Formula	Symmetry	Case	Method	Remark	Conduction band minimum below the vacuum level [eV]
Li₅NBr₂(010) slab	Immm	12.0 Å thin film	HISS	-	1.51
Rb₂YScS₄	-	slab model of the (11-20) surface, approx. thickness 8 Å, Cs instead of the outermost Rb	LDA	-	2.49
In2BiO5	C2/c	(110) surface, 10.0 Å film	PBEsol+D3(BJ)	doubtful: the cells may differ in a second way, such as a distortion that only some of them made, so their differences needn't come from the stated change	5.55
wurtzite-stannite Li₂CdGeS₄(110) slab	-	10.2 Å thin film	HSEsol	-	2.93
Ge₂Si(001) slab	C2	slab thickness 12.1 Å, H-passivated	PBEsol	-	3.79
Cs₄RuO₄	-	slab model of the (010) surface, film thickness ~13 Å, plane indexed on the ordered lattice, S replacing the outermost O atoms	AM05	-	1.14
MgZn₂O₃(010) slab	Cc	9.6 Å thin film	HSE06	-	3.18
MgPb₄S₂Se₃(11-20) slab	R3m	8.3 Å thin film	r²SCAN+rVV10	doubtful: the cells may differ in a second way, such as a distortion that only some of them made, so their differences needn't come from the stated change	3.18
CaYIr	F-43m	(110) surface, 7.1 Å film	PBEsol	-	3.08
Mg2CdZn2Te5	I-4m2	(100) surface, 6.7 Å film	TM	-	3.59
ScTaO₄(100) slab	Pmn2₁	3.9 Å thin film	HSE06	-	2.33
ordered Hf₀.₈Zr₀.₂Se₂	C2/m	free-standing 2D crystal, 1 monolayer	HISS	-	4.86